Simulation summary

Compound; Symmetry; System; Functional; Remark; Result
ScMnCu4Al2; P4/mmm; -; r2SCAN+SOC; -; "magneto-crystalline anisotropy energy density K_MCA -0.092 MJ/m³; MCA energy -0.064 meV per magnetic atom"
TiVGeN; P-3m1; -; r2SCAN+SOC; -; "magneto-crystalline anisotropy energy density K_MCA -0.082 MJ/m³; MCA energy -0.025 meV per magnetic atom"
FeRhPdPt; I-4m2; -; r2SCAN+SOC; -; "orbital moment per Pd atom (M ∥ a) 0.022 μ_B; orbital moment per Pt atom (M ∥ a) 0.119 μ_B"
hexagonal InGaO3; P63/mmc; -; r²SCAN; -; mean CLTE (1300 K) 7.7 10⁻⁶/K
4H-SiC(000-1)/Yb3Si5 interface; -; -; r²SCAN; -; specific interfacial energy 1.71 J/m²
CaMn2AsO4; C2; -; r2SCAN+U; -; "O 2p orbital occupancy per atom 5.2; occupied O 2p band center relative to the valence band maximum -4.44 eV"
Ag3AuSeS; I213; -; r²SCAN; -; "Vzz(Au) -43.0 ×10²¹ V/m²; quadrupole asymmetry parameter for gold 0.00; size of the Au NMR quadrupolar coupling CQ 568 MHz; highest pure quadrupole resonance frequency of gold 284 MHz"
Ti6AuSb2; P-62m; Au-197 Mossbauer data; r²SCAN; -; "QS(Au) 1.67 mm/s; Vzz(Au) 15.7 ×10²¹ V/m²; quadrupole asymmetry parameter for gold 0.00"
ScMnGe; P-62m; -; r2SCAN+SOC; -; "magneto-crystalline anisotropy energy density K_MCA 0.25 MJ/m³; MCA energy 0.080 meV per magnetic atom"
hexagonal Sc2O2S(0001) on top of rhombohedral GaF3(0001); -; -; r2SCAN+rVV10; -; "ideal work of separation (W_sep) 1.19 J/m²; interfacial dipole shift -2.09 eV"
Pt3AuZn2; P4/mmm; -; r²SCAN; -; "Vzz(Au) -2.19 ×10²¹ V/m²; quadrupole asymmetry parameter for gold 0.00; size of the Au NMR quadrupolar coupling CQ 28.9 MHz; highest pure quadrupole resonance frequency of gold 14.5 MHz"
VOIBr2; P-1; -; r2SCAN+rVV10; -; heat of formation -1.21 eV per atom
Sr2IrAu3Ge4; P-4m2; Ir-193 Mossbauer data; r²SCAN; -; "QS(Ir) -0.61 mm/s; Vzz(Ir) -3.98 ×10²¹ V/m²; quadrupole asymmetry parameter for iridium 0.00"
Zr2Cr3Ir; Cmcm; -; r2SCAN+SOC; -; "magneto-crystalline anisotropy energy density K_MCA 0.68 MJ/m³; MCA energy 0.14 meV per magnetic atom; μ₀H_a 7.5 T; magnetic hardness parameter κ 4.07; BH_max limit 10 kJ/m³"
HgCd2Se2S; Cmc21; -; r2SCAN+rVV10; -; "rms vibrational amplitude of mercury along a single axis at T = 0 K 0.048 Å; rms vibrational amplitude of cadmium along a single axis at T = 0 K 0.049 Å; rms vibrational amplitude of selenium along a single axis at T = 0 K 0.047 Å; rms vibrational amplitude of sulfur along a single axis at T = 0 K 0.054 Å"
PdPt14Cu; Amm2; -; r²SCAN; -; quadrupole asymmetry parameter for palladium 0.25
MnP2O7; P-1; -; r2SCAN+U; -; "root mean square displacement (RMSD) of Mn along the crystallographic a axis at 298 K 0.057 Å; √⟨u_b²⟩ of Mn at 298 K 0.061 Å; root-mean-square displacement of manganese along the c axis at 298 K 0.060 Å; root mean square displacement (RMSD) of P along the crystallographic a axis at 298 K 0.061 Å; √⟨u_b²⟩ of P at 298 K 0.065 Å; root-mean-square displacement of phosphorus along the c axis at 298 K 0.065 Å"
SrGa2O4; P21; Mg on Ga's site, site 2a at 0.29 0.33 0.81, in the growth that favours it most; r2SCAN with HSE06 band edges; -; defect formation energy at mid-gap 1.36 eV
ZnIn8Sn2; C2/m; -; r²SCAN; -; formation energy relative to the convex hull 85 meV atom⁻¹
SrYCuSeS2; Cmcm; -; GW (G0W0 from r2SCAN); -; "computed Eg^dir 2.67 eV; computed fundamental gap including spin–orbit effects 2.55 eV; computed minimum direct band gap with spin-orbit coupling 2.66 eV"
FeNbO3F; P21/m; -; r2SCAN+U; -; "rms vibrational amplitude of iron along a single axis at T = 0 K 0.047 Å; rms vibrational amplitude of niobium along a single axis at T = 0 K 0.032 Å; rms vibrational amplitude of oxygen along a single axis at T = 0 K 0.059 Å; rms vibrational amplitude of fluorine along a single axis at T = 0 K 0.063 Å"
wurtzite zinc oxide; -; Cl substitutional on O (Cl_O); r2SCAN with HSE06 band edges; further charges may be stable; E(1+/0) - E_VBM 2.49 eV
Zr2Br3Cl3; Pm; -; r2SCAN+rVV10 shifted to the HSE06 gap; -; 589 nm refractive index 1.60
MoCrRuPt; Pmmm; -; r²SCAN; -; Vzz(Ru) -2.98 ×10²¹ V/m²